First-principles data

| compound | space group | case | functional | remark | result |
|---|---|---|---|---|---|
| Sr4Zr3O10 | I4/mmm, tetragonal | uniaxial [100] strain of +2% | SevenNet-l3i5+D3(BJ) (machine-learned potential) | - | energy relative to the unstrained cell 4.703 meV/atom; uniaxial stress, positive in tension 4.890 GPa |
| Mn2Pd3Au3 | Pmmm, orthorhombic | - | vdW-DF-cx | - | density of states within about 0.2 eV of the Fermi level 0.206 states/eV per atom; spin polarisation near the Fermi level 57.77 %; largest spin moment on one atom 3.989 μB |
| CaLu2O4 | Fd-3m, cubic | - | DFT (PBEsol) | - | formation energy -3.44 eV per atom |
| Mg2SiGeO6 | P1, triclinic | uniaxially strained by +1.5% along [001], zero transverse strain | HSE06@PBE | - | calculated smallest direct gap 2.501 eV |
| Pd3In | Pm-3m, cubic | (110) biaxial strain, ε = +2.4% | PET-OMAD-S (machine-learned potential) | - | volume 16.0 Å³ per atom |
| HfPdCuIn | F-43m | - | MS-PBEl | - | density of states within about 0.2 eV of the Fermi level 0.375 states/eV per atom; mean Fermi velocity 5.317 10⁵ m/s |
| In4SnSb2Se | I-42m | - | vdW-DF-C09 | - | elastic constant C44 21.96 GPa; Poisson's ratio (Hill average) 0.314; longitudinal speed of sound in a polycrystal 3.381 km/s; transverse speed of sound in a polycrystal 1.762 km/s; elastic Debye temperature 180.6 K |
| MnCo2Pd | P3m1, trigonal | - | DFT (PBEsol) | - | density of states within about 0.2 eV of the Fermi level 1.160 states/eV per atom; mean Fermi velocity 2.318 10⁵ m/s; spin polarisation near the Fermi level -48.19 %; largest spin moment on one atom 3.237 μB; orbital moment of the most magnetic element 0.005 μB |
| CrAu5 | C2/m, monoclinic | - | LAK | doubtful: it includes the strain energy of another functional's geometry | formation energy 0.03 eV per atom |
| Tl2SeCl4Br2 | I4/mmm, tetragonal | (001) biaxial strain, ε∥ = +3%, ε⊥ = 0 | HSE06 hybrid DFT | - | mean electron effective mass 0.57 electron masses |
| Ag3GaTe4 | I-42m, tetragonal | - | HSE06 hybrid DFT | - | formation energy -0.16 eV per atom |
| Sr2CaSn3O9 | Pm, monoclinic | - | r2SCAN+D3(BJ) | - | hole mass (harmonic mean over directions) 2.201 m_e |